TASK predicts that oxygen interstitial near the heterointerface of an amorphous Al<sub>2</sub>O<sub>3</sub> film on amorphous InGa<sub>3</sub>Zn<sub>2</sub>O<sub>8</sub> (in a-InGa<sub>3</sub>Zn<sub>2</sub>O<sub>8</sub> 2.2 Å from interface 1, nearest neighbours 1 Al + 1 In + 1 Zn when q = +2, 2 Al + 1 Ga + 1 Zn when q = -2) (remark: one site in one model; shallow levels aren't counted; the defect moves or rebonds away from this site; its depth differs with its charge) has a stable defect charge at E<sub>F</sub> − E<sub>V</sub> = 0, with E<sub>V</sub> that of a-InGa<sub>3</sub>Zn<sub>2</sub>O<sub>8</sub> of 2 e and a thermodynamically stable charge state for E<sub>F</sub> at the a-InGa<sub>3</sub>Zn<sub>2</sub>O<sub>8</sub> CBM of -2 e.